First-principles data

Within RPBE on r²SCAN geometries, the recoil ejection of TiO from the surface of (100) surface of TiN, bare before 2.8 N per nm² were replaced by O (Ti at z_top − 0.22 Å (z_top = highest atom), TiO kicked as one unit along the outward normal with its shared ligands, bonded to the surface via 3 Ti-N, 1 Ti-O and 4 O-Ti, A = 0.71 nm², T = 0 K) (remark: not checked against measurements) is found to have an energy to remove a neutral TiO fragment to infinity without any relaxation of 10.20 eV.
Within harmonic transition-state theory on r²SCAN+rVV10//rev-vdW-DF2, cleavage of the ring–SiCl bond in cyclo[C(CH3)(SiCl)CHCHCHCH]*, giving (MeCp)* and SiCl*, on the (021) face of ZrSi2 terminated by Si (axes c < a < b) (remark: the same calculation in rev-vdW-DF2 missed its lab check on barriers) is found to have a log10 of the forward rate constant in s⁻¹ at 200 °C of 10.7, a log10 of the forward rate constant in s⁻¹ at 300 °C of 11.2, a log10 of the forward rate constant in s⁻¹ at 400 °C of 11.5 and a log10 of the reverse rate constant in s⁻¹ at 300 °C, per site at unit coverages of 2.3.